Q: What does DFT-PBEsol give for CrHf2Pd intermetallic in Fm-3m?
A: The E_f is -0.24 eV per atom.

Task: estimate the DFT-HSE06 result for Sr2LuBiO6 (strontium lutetium bismuth oxide) in C2/m (-1.6% biaxial strain parallel to (010)).
Answer: distance from lutetium to the furthest atom in its first coordination sphere 2.187 Å and εzz (z normal to the (010) plane) 1.133 %

Task: estimate the DFT-r2SCAN result for MgInCoCl6 (magnesium indium cobalt chloride) in P312.
Answer: electron effective mass 1.98 m0

Q: What does DFT-HSE06 give for AuGdOS in Cmme?
A: The computed band gap is 1.16 eV.